compound  space group  method  result
rhombohedral V3Fe4Zn  R-3m  r2SCAN  magnetic moment 0.6 μ_B/atom
monoclinic PtCu2Au8  C2/m  r2SCAN  ratio of absorption cross-section to particle volume for a small sphere suspended in water at wavelengths of 400 to 700 nm 25 μm²/μm³; ratio of absorption cross-section to particle volume for a small sphere suspended in water at wavelengths of 700 to 1350 nm 4.1 μm²/μm³